NpO6Rb2Zr in #225 / r2SCAN+U / E above hull 45 meV/atom / theoretical density 6.63 g/cc
IrZn5Zr6 in #65 / r²SCAN / electronic density of states N(EF) with SO coupling 0.44 per eV per atom / spin-orbit-corrected cohesive energy E_coh 4.35 eV/atom
Ga6Mg5 in #193 / r²SCAN / density of electronic states at εF 0.36 per eV per atom
Y4PdIn in F-43m / r²SCAN / avg. Bader charge (Y) 1.15 e / avg. Bader charge (Pd) -2.63 e / avg. Bader charge (In) -1.79 e
Cl4KNbO in #5 / r2SCAN+rVV10 / in-plane electron mass 1.8 m_0 / density-of-states mass of conduction electrons 4.1 m_0 / effective DOS Nc (T = 300 K) 2.1e+20 cm^-3 / energy distance from the lowest conduction band to the next 0.55 eV / hole effective mass mh* 4.4 m_0 / in-plane mh* 4.0 m_0
Cs3SrMn2Cl9 in P-3m1 / r2SCAN+U+rVV10 / magnetic moment per atom 0.00 Bohr magnetons per atom
Bi2SiO5 in Pnma / r²SCAN / r2SCAN Eg w/o SOC 2.97 eV
Ag4Al3Sr2 in #69 / r²SCAN / mean atomic volume 21.6 Å3/atom
Sr2AlSnTe5 in Cmc21 / r2SCAN+rVV10 / number of electrons in occupied 3p states per Al atom 1.9 / number of electrons in occupied 5s states per Sn atom 1.7 / tin 5s band centre (filled states only, Fermi level at zero) -6.46 eV / number of electrons in occupied 5p states per Sn atom 2.1 / number of electrons in occupied 5s states per Te atom 1.8 / tellurium 5s band centre (filled states only, Fermi level at zero) -10.93 eV
V4AlC2S in P-6m2 / r²SCAN / number of electrons in occupied 3p states per S atom 4.5 / sulfur 3p band centre (filled states only, Fermi level at zero) -6.04 eV
Br6SrTc in #12 / r2SCAN+rVV10 / average Bader volume of Sr 20.0 Å^3 / average Bader volume of Tc 13.8 Å^3 / average Bader volume of Br 36.4 Å^3
Hf4Ru3Pd in Pmmm / r²SCAN / λ_dip (reflectance) 440 nm / reflectance at the dip minimum 42 %
Br3ITl in #2 / r2SCAN+rVV10 / average Bader volume of Tl 30.9 Å^3 / average Bader volume of I 32.8 Å^3 / average Bader volume of Br 34.9 Å^3
Ca2Ir3Si5 in C2/c / r²SCAN / plasma frequency ωp 2.15 eV / RMS Fermi velocity 3.83 ×10⁵ m/s / bulk resistivity × electron mean free path 43.5 ×10⁻¹⁶ Ω m² / plasma frequency along the direction where it is lowest 1.71 eV / ħω_p (max) 2.44 eV / best-axis ρλ 33.9 ×10⁻¹⁶ Ω m²
CFe2Si2Y2 in #12 / r²SCAN / C46 6.7 GPa
C16H8F6O2 in #14 / r2SCAN+rVV10 / b-axis electron effective mass 1.1 m_0 / effective electron mass in the c direction 40 m_0